Compound  Theory  Mass density [g/cm3]  Energy above the convex hull of competing phases [meV per atom]  Cohesive energy E_c [eV/atom]  experimental value
cubic cesium cadmium bromide  r2SCAN+rVV10  4.86  18  2.79  CsCdBr3 (hexagonal, P63/mmc): density = 4.77 g/cm³